[RPBE//r2SCAN+rVV10] α-cristobalite SiO2(101) with a single-silanol density of 4.9 nm⁻², reaction O-WCl5* + H2O → O-WCl4(OH)* + HCl (co-reactant's ligand exchange; following O-H* + WCl6 → O-WCl5* + HCl; the grafted W is bonded to one O of the surface), lateral cell size 1.63 nm² (remark: not checked against measurements): reactant Ead (negative for exothermic adsorption) = -0.38 eV, reaction energy from separated reactants to separated products = -0.10 eV, final-state energy with the by-product desorbed, referenced to the isolated reactants (best site found) = -0.19 eV, energy of the adsorbed products relative to the separated reactants, prior to desorption = -0.17 eV, gaseous product desorption energy = 0.07 eV
[rev-vdW-DF2//r2SCAN+rVV10] Si(100)-(2×1), with one F on each dimer atom, etch step (*Si)2(*SiF)SiF + CF3(g) → (*Si)(*SiF)SiF(CF3) + *Si• (CF3• breaking the Si-Si back bond), 1.18 nm² cell (remark: not checked against measurements): initial-state adsorption energy Ead (negative for binding) = -0.20 eV, reaction energy ΔEr (product relative to isolated reactants) = -0.70 eV
[rev-vdW-DF2//r2SCAN+rVV10] Ge(110):H (1 H per top Ge), etch step (*Ge)(*GeH)2Ge• + PF5(g) → (*Ge)(*GeH)2GeF + PF4(g) (the dangling bond taking F from PF5), 1.36 nm² slab model (remark: not checked against measurements; a state is metallic, and so sensitive to the k-mesh): initial-state adsorption energy Ead (negative for binding) = -0.45 eV